First-principles data

W$_{4}$RhAl$_{5}$ (P4/m, #83) was studied in SG4, where its calculated bandgap energy equals 0.0 eV.